Calculated properties

crystal & symmetry & system & functional & result \\
\hline
orthorhombic Fe$_3$O$_4$ (ferroferric oxide) & Cmcm & As at the O position (As$_\text{O}$) (site 2 of 3), on 1 of 24 sublattice sites & MS-B86bl & maximum site-projected spin moment 3.875 μB \\
tetragonal AgCd$_2$GaO$_4$ & I-42m & - & SevenNet-l3i5 (machine-learned potential) & C$_{44}$ 29.63 GPa; Poisson's ratio (Voigt–Reuss–Hill average) 0.402; longitudinal sound speed in the polycrystalline material 4.472 km s⁻¹; shear sound speed (polycrystalline) 1.812 km s⁻¹; θ$_D$ from the mean sound velocity 244.7 K \\